{"compound": "reaction Ir(acac)(CO)2* → Ir(CH3C(O)CC(CH3)O)(CO)2* + H* on Ir(111) precovered with 5.6 CO per nm²", "system": "1.61 nm² cell, acac: acetylacetonate", "method": "RPBE//rev-vdW-DF2", "remark": "this method puts whole depositions too far uphill", "reaction energy with each species adsorbed separately [eV]": 0.46}
{"compound": "amorphous HfO2 with 6.7 OH per 100 Å² of surface", "system": "reaction O-H* + HfCpCl3 → O-Hf(C5H5)Cl2* + HCl (HfCpCl3 = trichloro(cyclopentadienyl)hafnium) at a full inhibitor layer of (dimethylamino)trimethylsilane (bound by SiMe3(NMe2) + H* → SiC3H9* + C2H7N; 2.5 per nm²), 1.19 nm² of surface per supercell", "method": "ωB97M-V//r2SCAN+rVV10", "remark": "not checked against measurements; one patch of a glass that a learned potential made", "ΔE, separated reactants → separated products [eV]": -0.18}
{"compound": "bare Ru(0001) slab", "system": "reaction [C4H7O]* + HfI4 → I* + [C4H7O]HfI3* at a full inhibitor layer of butanal (bound by butanal → C4H7O* + ½ H2; 3.8 per nm²), 1.57 nm² of surface per supercell", "method": "optB88-vdW//r2SCAN+rVV10", "remark": "not checked against measurements", "ΔEr for forming the adsorbed products from the non-interacting reactants [eV]": -1.68}
{"compound": "AlH3Cl* → AlH3* + Cl* on Al/Ni-terminated NiAl(110)", "method": "optB88-vdW//rev-vdW-DF2", "remark": "this method puts whole depositions too far uphill", "reaction energy with each species adsorbed separately [eV]": 0.55}
{"compound": "bare W(110) slab", "system": "reaction MoCl5 → MoCl4* + Cl* at a full inhibitor layer of butanethiol (bound by BuSH → C4H9* + S* + ½ H2; 2.7 per nm²), less one molecule per cell,, 1.48 nm² of surface per supercell", "method": "r2SCAN+rVV10", "remark": "not checked against measurements", "ΔEr for forming the adsorbed products from the non-interacting reactants [eV]": -5.67}
{"compound": "H-terminated Si(100)-(2×1), one H per dimer atom", "system": "etch step F2(g) → F (on a further Si and a further Si) + F (on the site's own Si), with the surface's Si-Si parted (the first reaction of F2 near the Si-Si dimer bond of (*Si)2(*SiH)SiH), periodic surface cell, 1.18 nm² in area", "method": "ωB97M-V//r2SCAN+rVV10", "remark": "not checked against measurements", "reaction energy from the separated reactants to the product [eV]": -6.06}
{"compound": "bare Mo(110) slab", "system": "reaction Mo(NtBu)2(NMe2)2 → Mo(NtBu)2(NMe2)* + NMe2* (Mo(NtBu)2(NMe2)2 = bis(tert-butylimido)bis(dimethylamido)molybdenum) at a full inhibitor layer of ethanol (bound by EtOH → C2H5O* + ½ H2; 5.9 per nm²), 1.54 nm² of surface per supercell", "method": "r2SCAN+rVV10", "remark": "not checked against measurements; a product has no bond to the surface, and might desorb; the inhibitors move aside, over an unknown barrier", "ΔEr for forming the adsorbed products from the non-interacting reactants [eV]": 0.68}
{"compound": "amorphous SiO2 with 4.1 OH per 100 Å² of surface", "system": "reaction [C3H8Si]H* + RuO4 → [C3H8Si]ORuO2(OH)* at a full inhibitor layer of (dimethylamino)trimethylsilane (bound by SiMe3(NMe2) + H* → SiC3H9* + C2H7N; 2.8 per nm²), 1.45 nm² of surface per supercell", "method": "r2SCAN+rVV10", "remark": "not checked against measurements; one patch of a glass that a learned potential made; the slab has a lower form", "ΔEr for forming the adsorbed products from the non-interacting reactants [eV]": -0.78}
{"compound": "bare Cu(111)", "system": "reaction AlEt3 → AlEt2* + Et* (AlEt3 = triethylaluminium), 0.88 nm² cell", "method": "optB88-vdW//r2SCAN+rVV10", "remark": "not checked against measurements", "ΔEr for forming the adsorbed products from the non-interacting reactants [eV]": -1.02}
{"compound": "otherwise H-covered GaN(0001), with one Si atom in the nearest like top site that isn't bonded to the site", "system": "reaction CH3* + H* → CH4(g) (recombinative desorption) at two neighbouring top atoms (Ga-CH3 and Ga-H), H on three top atoms in four, 1.05 nm² cell", "method": "r2SCAN+rVV10", "remark": "not checked against measurements; its electronic state is in doubt", "E_rxn to fully separated products [eV]": 1.96}
{"compound": "H-transfer step from adsorbed CHOH to the Rh(111) surface, CHOH* → HCO* + H*", "method": "RPBE//rev-vdW-DF2", "remark": "not checked against measurements", "reaction energy with each species adsorbed separately [eV]": -0.38}
{"compound": "amorphous Al2O3 with 7.2 OH per 100 Å² of surface", "system": "reaction EtSH → SEt* + H* (by S-H scission; EtSH = ethanethiol), 1.11 nm² of surface per supercell", "method": "ωB97M-V//r2SCAN+rVV10", "remark": "not checked against measurements; one patch of a glass that a learned potential made; the slab has a lower form", "ΔEr for forming the adsorbed products from the non-interacting reactants [eV]": -0.23}